{"formula": "C1 Si1", "sg": "F4̄3m, #216", "case": "H_i at the C-terminated core of the 30° Shockley partial, Burgers vector 1/6⟨112⟩, line along ⟨110⟩, glide plane (111), core structure: glide set, with its core atoms paired along the line, one defect per 12.3 Å of line", "xc": "DFT-r2SCAN", "d_NN(H) at the dislocation core, q = 0 [Å]": 1.10, "Löwdin atomic charge of H at the dislocation core (defect charge state 0) [e]": 0.17, "distance from the dislocation core center to the most stable site, q = 0 [Å]": 0.5, "Voronoi excess volume, before segregation, of its most favourable core site at charge 0 [%]": 3.6}